Computed values

crystal & space group & case & theory & remark & result \\
\hline
ε-Au$_{3}$In & - & neutral Va$_\text{In}$ defect, supercell of 32 atoms, under gold-rich conditions & DFT-PBEsol & - & ΔE$_{f}$ 0.84 eV \\
trigonal PtTe$_{2}$ (platinum ditelluride) & P$\bar{3}$m1 & (11$\bar{2}$0) slab, slab thickness = 4.1 Å & SevenNet-l3i5 (machine-learned potential) & - & specific surface energy 0.48 J/m^2 \\
K3RbSeS4 & R3m & - & DFT-PBE & - & CBM effective mass 1.98 m0 \\
orthorhombic HfSnS$_{4}$ & Imma & - & PET-OMAD-S (machine-learned potential) & - & G$_{Hill}$ 28.86 GPa; VRH-averaged elastic modulus E 70.85 GPa \\
monoclinic Mg$_{5}$Zn$_{2}$O$_{7}$ & C2/m & neutral Va$_\text{O}$ defect (next to 4 Mg and 2 Zn), relative to the pure elements, supercell of 56 atoms & DFT (r2SCAN) & - & ΔE$_{f}$ 6.06 eV \\
tetragonal AgCuIn$_{2}$S$_{4}$ & I$\bar{4}$ & (100) slab, slab thickness = 8.4 Å & DFT-PBEsol & - & ionisation energy 5.07 eV \\
orthorhombic MgPb & Pmma & (100) slab, slab thickness = 8.0 Å & PBE+D3(BJ) & doubtful: it includes the strain energy of another functional's geometry & specific surface energy 0.61 J/m^2 \\
orthorhombic CoIr$_{3}$Ga$_{12}$ & Amm2 & - & revPBE & - & average volume per atom 18.2 Å3/atom \\
trigonal ordered ZnS$_{0.75}$Se$_{0.25}$ & P3m1 & (11$\bar{2}$0) slab, slab thickness = 7.6 Å & PBE+D3 & - & CBM depth below vacuum 3.34 eV \\
A15 Mo$_{3}$Ga & - & Zn$_\text{Ga}$ defect, 1 out of 8 & DFT-PBE & doubtful: it includes the strain energy of another functional's geometry & ΔE$_{sub}$ 0.69 eV \\
Hf3ZrCN & Amm2 & (010) surface, 3.8 Å film & DFT (r2SCAN) & doubtful: it includes the strain energy of another functional's geometry & specific surface energy 2.29 J/m^2 \\
Cd2MgS3 & P3m1 & (11-20) surface, 8.2 Å film & TPSS & - & CBM depth below vacuum 3.82 eV \\
Li2PdH4 & I4/mmm & (101) surface, 11.0 Å film & SCAN & - & theoretical electronic band gap 2.08 eV \\
hexagonal Sc$_{2}$Al & P6$_{3}$/mmc & - & DFT (r2SCAN) & - & DOS near E$_{F}$ (about ±0.4 eV) 1.033 states/eV per atom \\
trigonal CdSn$_{2}$Te$_{3}$ & P$\bar{3}$m1 & (10$\bar{1}$0) slab, slab thickness = 15.5 Å & DFT-PBE & - & average nearest-neighbor distance ⟨d$_{NN}$⟩ 2.997 Å; distance between the top and bottom atomic planes of the slab 14.25 Å; shortest interatomic distance 2.864 Å \\
MgAu2TiGe2 & R3m & - & DFT-PBEsol & - & average volume per atom 18.9 Å3/atom \\
trigonal ordered Ta$_{0.5}$Nb$_{1.5}$VN$_{3}$ & P3m1 & - & WC & doubtful: it includes the strain energy of another functional's geometry & ΔH$_{f}$ -1.54 eV atom⁻¹ \\
orthorhombic HfPtGe$_{2}$ & Pmn2$_{1}$ & (100) slab, slab thickness = 3.8 Å & DFT-PBE & doubtful: it includes the strain energy of another functional's geometry & specific surface energy 1.18 J/m^2 \\
InAlTe2 & P-6m2 & - & GW (G0W0@PBE) & - & theoretical electronic band gap 0.98 eV \\
rock salt niobium carbide & Fm$\bar{3}$m & vanadium at the Nb position, 1 out of 16 & PET-OMAD-S (machine-learned potential) & - & ΔE$_{sub}$ 0.60 eV \\
orthorhombic ordered Zr$_{0.25}$Hf$_{0.75}$O$_{2}$ & C222 & - & MACE-MPA-0 (machine-learned potential) & - & average volume per atom 14.4 Å3/atom \\
orthorhombic In$_{4}$NAs$_{2}$Sb & Pmm2 & - & LAK & - & DOS near E$_{F}$ (about ±0.4 eV) 0.102 states/eV per atom \\
ferruccite (NaBF4) & Cmcm & (001) surface, 6.9 Å film & DFT-PBEsol & - & specific surface energy 0.12 J/m^2 \\
tetragonal W$_{2}$B (ditungsten boride) & I4/mcm & neutral Va$_\text{W}$ defect, supercell of 24 atoms & DFT-PBE & - & DOS near E$_{F}$ (about ±0.4 eV) 0.496 states/eV per atom \\
monoclinic AgGaAsBr & Cc & (010) slab, slab thickness = 12.5 Å & optB88-vdW & doubtful: it includes the strain energy of another functional's geometry & specific surface energy 0.28 J/m^2 \\
trigonal K$_{2}$PtC$_{2}$ & P$\bar{3}$m1 & (11$\bar{2}$0) slab, slab thickness = 7.8 Å & DFT-PBE & - & ionisation energy 2.63 eV \\
trigonal ZnSiN$_{2}$ (zinc silicon nitride) & P3m1 & (11$\bar{2}$0) slab, slab thickness = 7.6 Å & DFT (r2SCAN) & - & specific surface energy 1.21 J/m^2 \\
hexagonal WTiSi$_{2}$ & P$\bar{6}$m2 & (010) slab, slab thickness = 8.9 Å & DFT (r2SCAN) & doubtful: it includes the strain energy of another functional's geometry & specific surface energy 2.15 J/m^2 \\
cubic SrPbNb$_{2}$O$_{6}$ & Fm$\bar{3}$m & - & DFT (LDA) & - & theoretical electronic band gap 0.00 eV \\
orthorhombic TiSiO$_{4}$ (titanium orthosilicate) & Cmmm & (100) slab, slab thickness = 9.4 Å & DFT-PBE & doubtful: it includes the strain energy of another functional's geometry & specific surface energy 0.73 J/m^2 \\
brucite H$_{2}$MgO$_{2}$ & - & two-dimensional structure, 4 monolayers & TPSS & - & ionisation energy 4.42 eV \\
monoclinic TiW$_{7}$ & P2/m & Zr$_\text{Ti}$ defect, 1 out of 4 & DFT-PBE & - & a 2.773 Å; lattice parameter b 4.501 Å; length of lattice vector c 10.45 Å; average nearest-neighbor distance at the 8-coordinate dopant site 2.800 Å; change in cell volume per atom 0.924 % \\